Task: estimate the r2SCAN+rVV10 result for the reaction Ru(EtCp)(NC4H4) → C11H12NRu* + H* (by C-H scission, with the H going to the surface's N; Ru(EtCp)(NC4H4) = (ethylcyclopentadienyl)(pyrrolyl)ruthenium) on bare TiN(100) (1.16 nm² cell) (remark: crowded by its periodic images).
Answer: transition-state Bader charge of the reacting Ti atom 1.87 e, transition-state Bader charge of the reacting N atom -1.74 e, transition-state Bader charge of the reacting C atom -0.42 e and transition-state Bader charge of the reacting H atom 0.35 e